We ran BLYP on a neutral Cu interstitial in NiPtF6 [R-3] (32-atom cell) and found that its net spin magnetic moment per cell is 7 Bohr magnetons and its maximum spin magnetic moment on a single atom is 1.594 Bohr magnetons. We ran LDA on the Ti2Se(100) surface [C2/m] (20.6 Å thick film) and found that its work function φ is 4.31 eV. We ran PBEsol on gallium replacing antimony in YLa2Sb2 [P4/mbm] (site fraction 1/16) and found that its substitutional energy is 1.25 eV. When Ru substituting for Ir (13-fold site) in Ti2Ir6B [P4/mmm] (1 in 24) is calculated with HISS, the density of states within about 0.4 eV of the Fermi energy is 0.236 states/eV per atom. We ran HSE06 on a neutral native antimony interstitial in ordered InP0.25As0.5Sb0.25 [P-4m2] (calculated in a cell of 32 atoms) and found that its calculated electronic gap between occupied and empty levels is 0.000 eV. We ran PBEsol on a neutral Y interstitial in Y2ZrPd9 [P4/mmm] (24-atom cell, from the pure elements) and found that its energy of formation is 7.50 eV. We ran N12-SX on CdAgCsTe2 [I-4m2] and found that its calculated band gap is 1.77 eV. We ran r²SCAN+rVV10 on a neutral cobalt-on-germanium antisite in Co3Y2Ge [P63/mmc] (36-atom supercell, elemental reference states) (remark: doubtful: the cells may be in different spin or electronic states, so their differences needn't come from the stated change) and found that its energy of formation is -0.57 eV. We ran optB88-vdW on the SnAuAs(11-20) surface [P3m1] (9.8 Å thick film) and found that its work function φ is 4.83 eV. When the Hg2MgTe3(010) surface [Cc] (6.9 Å thick film) is calculated with PBEsol+D3(BJ), the calculated lowest direct band-gap energy E_dir is 1.414 eV. We ran r2SCAN on Ni3PtCo [I4mm] and found that its density of states within about 0.2 eV of the Fermi energy is 1.218 states/eV per atom, its spin polarisation in the vicinity of the Fermi level is -73.35 % and its maximum spin magnetic moment on a single atom is 1.994 Bohr magnetons. We ran PBEsol on the Cs4TeHI(100) surface [I4mm] (11.3 Å thick film) and found that its film thickness (nucleus to nucleus) is 9.513 Å and its minimum nearest-neighbour distance is 2.880 Å.